Simulation summary

According to r2SCAN+rVV10, a top Ni atom (originally bonded to 5 F) carrying 1 HCOO (the surface has 1 F fewer) on NiF2(110) facet (1.20 nm² cell) has a Bader charge of the Ni atom of 1.46 e, a total Bader charge of the ligands of -0.67 e, an outward displacement of the Ni atom of 0.07 Å, a length of the Ni atom's shortest bond to the surface of 2.01 Å and a number of the Ni atom's remaining bonds to the surface of 5.